At the r²SCAN level, Cu on Ti's site in TiSi (Pnma) (rich limits set by the pure elements or spontaneous vacancies, ignoring other compounds) (remark: not checked against measurements) shows a dissolution energy of Cu from bulk Cu (Ti-rich) of 3.11 eV and a dissolution energy of Cu from bulk Cu (Si-rich) of 1.50 eV.
According to r2SCAN ΔSCF on r2SCAN+rVV10 geometries, a C atom (in C5H7O2; bonded to H and 2 C) of reacted acetylacetone (enol) (split into C5H7O2 (on Si) and H (on N)) on bare β-Si3N4(10-10) (coverage 0.76 per nm²) (remark: its lab check passed, but had no case like this; other products may be lower; less sure, as electrons probably drifted into a level that the hole pulls down) has a C 1s BE (vs. E_vac of the adsorbate-free surface, one-point calibration to experiment) of 290.65 eV.
At the GGA-PBEsol level, B-Gd codoped zincblende AlN with 12.5% and 12.5% of the cations replaced, respectively (stress-free, Al36B6Gd6N48 SQS supercell, one configuration) (remark: not checked against measurements) shows an a-axis lattice constant of 4.421 angstrom.
According to RPBE, near-interfacial V_O in model 2 of an amorphous HfO2/SiO2 bilayer, both layers amorphous (1.0 Å into the amorphous HfO2 from interface 1, total charge 0, reaction: the O vacancy + H2 → 2 H on its cations) (remark: one path at one site in one model; the H2 is bound to the site; not checked against measurements) has an energy at the top of the minimum-energy path relative to the unreacted neutral site and isolated H2 of 0.96 eV and a ΔE_FS vs. neutral site + H2(g) of -0.22 eV.
At the HISS level, H interstitial in amorphous In-Sn-Zn-O (In:Sn:Zn = 1:1:1) (mean over sites, Fermi level at the conduction band minimum, against ½H2) (remark: a learned potential made the glass; not checked against measurements; some of its traps are shallow in r2SCAN, and may ionise in a larger cell) shows a formation energy at charge -1 of 0.41 eV.
According to rev-vdW-DF2, the reaction ZrCpCl3* → Zr(cyclo[CCHCHCHCH])Cl3* + H* on Al-terminated D023-ZrAl3(110) (remark: this method puts whole depositions too far uphill) has a reaction energy for separately adsorbed reactants and products of -0.26 eV.
According to HSE06 on r2SCAN geometries, a Ga atom (bonded to 4 O; 3.52 Å from the defect) at an O vacancy (charge 0; the missing O was bonded to 2 Ga and 1 Zn; nearest metals Ga at 0.9 Å, Ga at 2.0 Å, Zn at 2.2 Å, Zn at 2.9 Å and Ga at 3.2 Å) in amorphous In-Ga-Zn oxide (In:Ga:Zn = 2:3:1) (remark: such values missed their lab check; a learned potential made the glass; includes a lasting rearrangement of the glass) has a nuclear quadrupole coupling constant C_Q of ⁷¹Ga of 19.5 MHz.
At the ωB97M-V/C-PCM//B3LYP-D4 level, oxidation in aqueous solution of the Si-Si bond in Si(OH)2-Si on an edge of a ten-silicon-atom cage capped with H, mimicking a (100) face, by H2O2 together with HCl (3 extra waters included explicitly, relative to the preassociated etchant at 1 M, multistep oxidation path) (remark: this method missed its lab check) shows a Δ‡G at 25 °C (greatest increase from the reactants or any preceding local minimum) of 95.7 kJ/mol and a lg(k/s⁻¹) per bond from Eyring theory at 25 °C and c(preassociated etchant) = 1 mol/L of -4.0.
At the PW6B95-D3(BJ)//ωB97X-D3(BJ) level, the gas-phase protolysis Ru(MeCp)2 + HI → Ru(MeCp)I + MeCpH (MeCpH: 1-methylcyclopentadiene) (remark: the same calculation in ωB97M-V missed its lab check on activation energies; the saddle lies below the separated products) shows an enthalpy of the singlet transition state relative to the separated reactants at 298 K of 98.1 kJ/mol.
At the G0W0@ωB97X-D3(BJ)//ωB97X-D3(BJ) level, gaseous ZnCl2(OH2) (name: aquadichlorozinc) shows an electron binding energy of occupied level 1, numbered downward from the highest with degenerate levels taken together of 11.2 eV.
At the r2SCAN on HSE06 geometries level, Si substituting for Ga neighboring H at an interstitial site in cubic gallium monoarsenide (charge state +1, total spin 1/2, approximate point group C3v) (remark: this charge is never the stable one) shows a sum of As atomic spin populations of 0.63 electrons, a sum of Ga atomic spin populations of 0.10 electrons, a sum of H atomic spin populations of 0.13 electrons and a sum of Si atomic spin populations of 0.14 electrons.
According to r2SCAN-D4/SMD//B3LYP-D4 with no outer waters and a literature proton hydration energy, the ionization of [Ru(C2O4)(H2O)4] in water to its conjugate base [Ru(C2O4)(OH)(H2O)3]⁻ and H⁺ (ligand, in any protonation state: oxalate) (remark: the same calculation in ωB97M-V/SMD missed its lab check; the method's mean absolute error on like measurements is 4.0 log units) has an acidity constant pK_a at 25 °C of 11.6.